formula; system; functional; remark; shortest Ni–Al bond length between adsorbate and surface [Å]; shortest nickel-nickel bond from adsorbate to surface [Å]; shortest Cl–Ni bond length between adsorbate and surface [Å]; r(Ni–Cl) within the adsorbate [Å]
NiCl* on Al/Ni-terminated NiAl(110) precovered with 7.5 CH₃/nm²; surface cell area 0.94 nm²; rev-vdW-DF2; "the layer rearranges into a lower form than its reference; an adsorbed state may be short-lived"; 2.40; 2.43; 2.46; 2.14